r²SCAN predicts that Cu3BiTe4 in P-43m has a crystal density of 6.585 g/cm^3, a nearest-neighbor distance averaged over all atoms of 2.617 Å, a unit cell dimension a of 6.122 Å and an average of the 3 shortest interatomic distances from the Te site of 2.572 Å.

r²SCAN gives FeCuBr$_{2}$I$_{2}$ in P1, #1 (-2% biaxial strain in the (010) plane) a largest on-site spin moment of 3.721 μ_B, a strain energy E$_{s}$ of 2.006 meV per atom and a ⟨σ$_{∥}$⟩ (tension positive) of -0.490 GPa.

PET-MAD-S 1.6 (machine-learned potential) gives YInPo$_{2}$ in R$\bar{3}$m, #166 a VRH shear modulus G of 17.91 GPa, a Young's modulus (Voigt–Reuss–Hill average) of 45.19 GPa, a C11 of 54.90 GPa, a C12 of 15.66 GPa, a C13 of 22.78 GPa and a C33 of 51.83 GPa.

PET-OMAD-S (machine-learned potential) gives Nb2Mg in I4/mmm a B$_{0}$ of 88 GPa.

r²SCAN predicts that Pb3Au2Zn2P4 in P-3m1 (+1.2% shear strain between [11-20] and [0001]) has an electronic density of states near the Fermi level (within about 0.4 eV) of 0.179 states/eV per atom, a strain energy E$_{s}$ of 0.267 meV per atom and a shear stress of 0.340 GPa.

GGA-PBEsol predicts that IrFeYSi$_{2}$ in I$\bar{4}$m2, #119 has a ΔH$_{f}$ of -0.96 eV per atom.

MACE-MPA-0 (machine-learned potential) gives CoPd2NiSi4 in Pm (remark: without LO-TO splitting) a highest Γ-point phonon frequency of 389 cm⁻¹.

r²SCAN predicts that Cu$_{3}$W in Fm$\bar{3}$m, #225 (-3.6% biaxial strain in the (001) plane, other dimensions held) has an electronic density of states near the Fermi level (within about 0.2 eV) of 0.513 states/eV per atom, an average Fermi velocity of 3.877 10⁵ m/s, a strain energy E$_{s}$ of 49.44 meV per atom and a ⟨σ$_{∥}$⟩ (tension positive) of -18.66 GPa.

LDA gives Ni8AuInSn2 in P3m1 (remark: doubtful: it includes the strain energy of another functional's geometry) a ΔH$_{f}$ of -0.09 eV per atom.

PBEsol+D3 gives C9H6FNO3S in P-1 a ΔH$_{f}$ of -0.22 eV per atom.

GGA-PBEsol gives ordered Cd$_{0.25}$Zn$_{0.75}$S$_{0.75}$Se$_{0.25}$ in P3m1, #156 a unit cell dimension a of 3.891 Å, a cell parameter along the c axis of 12.97 Å, a crystal density of 4.723 g/cm^3 and a nearest-neighbor distance averaged over all atoms of 2.368 Å.

PET-MAD-S 1.6 (machine-learned potential) gives Hf2RhAu3 in P4mm (remark: without LO-TO splitting) a highest Γ-point phonon frequency of 173 cm⁻¹.

GAM gives NiCo2Ge2 in P4/mbm an atomic volume of 12.0 Å^3/atom.

TM predicts that Pt$_{2}$SnHfS$_{8}$ in P2/m, #10 (-1% biaxial strain in the (001) plane) has an electronic density of states near the Fermi level (within about 0.4 eV) of 0.216 states/eV per atom.

MACE-MPA-0 (machine-learned potential) predicts that Ag4Cd2SiGeSe4Te4 in C2 has a lowest zone-center optical phonon frequency (negative if imaginary) of 13.85 cm⁻¹.

GLLB-SC gives InGa3Al4N8 in P3m1 (at 6 GPa) a harmonic mean of the directional hole effective masses of 0.896 m₀.

evGW0@r2SCAN gives ordered Cs$_{0.4}$Na$_{0.2}$Li$_{0.4}$Br in P1, #1 (-1.5% uniaxial strain along [100]) a calculated energy band gap of 7.13 eV.

HSE gives In$_{3}$S$_{4}$ in C2/m, #12 (remark: without LO-TO splitting) a highest Γ-point phonon frequency of 293 cm⁻¹.

r²SCAN gives infinite-layer CuSrO$_{2}$ (-1.5% uniaxial strain along [001]) an atomic volume of 13.0 Å^3/atom.

HSE12s+SOC gives IrSr$_{2}$ in Fm$\bar{3}$m, #225 a calculated energy band gap of 0.00 eV.

LDA predicts that Zn$_{4}$CuIr$_{3}$La$_{2}$ in P$\bar{4}$m2, #115 (remark: doubtful: it includes the strain energy of another functional's geometry) has a ΔH$_{f}$ of -0.36 eV per atom.

EAM (force field) gives Ti6MoCu in Pmmm (remark: doubtful: it relaxed to a cell whose proportions differ from the given one's by over 8%) an atomic volume of 16.7 Å^3/atom.

LDA predicts that GaSe in I4/mmm has an electronic density of states near the Fermi level (within about 0.2 eV) of 0.222 states/eV per atom and an average Fermi velocity of 4.003 10⁵ m/s.

HSEsol gives BeCd$_{7}$S$_{6}$Se$_{2}$ in P3m1, #156 a calculated energy band gap of 1.53 eV.